DFT results

C24H32FeN2O10 (P-1)
functional: r2SCAN+rVV10
net spin moment: 0.06 Bohr magnetons per atom

NaAgMnI4 (I-4)
functional: r2SCAN+U+rVV10
net spin moment: 0.71 Bohr magnetons per atom

Ru2OBr8 (C2/m)
functional: r2SCAN+rVV10
net spin moment: 0.00 Bohr magnetons per atom

LaAg3Ti4O12 (Im-3)
functional: DFT-r2SCAN
net spin moment: 0.10 Bohr magnetons per atom

Ba3CaCuSi6O17 (Ama2)
functional: r2SCAN+U
net spin moment: 0.04 Bohr magnetons per atom

V2Se3 (C2/m)
functional: r2SCAN+rVV10
net spin moment: 0.00 Bohr magnetons per atom

CrH2 (I4/mmm)
functional: DFT-r2SCAN
net spin moment: 0.00 Bohr magnetons per atom

NaAu2O4 (I4_1/a)
functional: DFT-r2SCAN
net spin moment: 0.14 Bohr magnetons per atom

Ba5Ag3 (P4/ncc)
functional: DFT-r2SCAN
net spin moment: 0.01 Bohr magnetons per atom

La2FeC2 (Pnma)
functional: DFT-r2SCAN
net spin moment: 0.00 Bohr magnetons per atom

La2FePdO6 (C2/m)
functional: r2SCAN+U
net spin moment: 0.40 Bohr magnetons per atom

lindgrenite (Cu3Mo2O8(OH)2)
functional: DFT-r2SCAN
net spin moment: 0.06 Bohr magnetons per atom

Co2Ti3W(PO4)6 (R3)
functional: r2SCAN+U
net spin moment: 0.06 Bohr magnetons per atom

V3MoMn2 (P4/mmm)
functional: DFT-r2SCAN
net spin moment: 0.00 Bohr magnetons per atom

V5Cr4Pd (P4/mmm)
functional: DFT-r2SCAN
net spin moment: 0.03 Bohr magnetons per atom

Sr2(CO3)2Cl (C2/m)
functional: DFT-r2SCAN
net spin moment: 0.09 Bohr magnetons per atom